InAg₅Ca (I-4m2); r2SCAN meta-GGA; N(E) within ~0.4 eV of EF 0.364 states/eV per atom
Mo₃NbS₂Se₆ (Cm), Se(Mo)× center (site 1 of 3), supercell of 24 atoms; mBEEF; N(E) within ~0.4 eV of EF 0.412 states/eV per atom
SiGeBi₆O₁₄ (C2); MVS; N(E) within ~0.4 eV of EF 0.258 states/eV per atom
NbBaP₂O₈ (P-3m1), Si(P) center, 25% Si substitution; DFT-LDA; N(E) within ~0.4 eV of EF 0.279 states/eV per atom
CuAgCo₂ (I4/mmm), Va(Ag)× center, supercell of 36 atoms; DFT (PBEsol); N(E) within ~0.4 eV of EF 1.137 states/eV per atom; electron spin polarization in an energy window around EF -73.27 %; total magnetic moment per cell 31.28 Bohr magnetons; maximum local spin moment 1.782 Bohr magnetons
Zn₉Mg₂Ca (C2/m); HSEsol; N(E) within ~0.4 eV of EF 0.254 states/eV per atom
Al₄Pt₄Sr₃ (I-42m), Ge(Al) center, 1 out of 12; DFT (PBEsol); N(E) within ~0.4 eV of EF 0.449 states/eV per atom
ScTiAl6 (P4/mmm), neutral Al-on-Sc antisite, 32-atom cell; r2SCAN meta-GGA; N(E) within ~0.4 eV of EF 0.410 states/eV per atom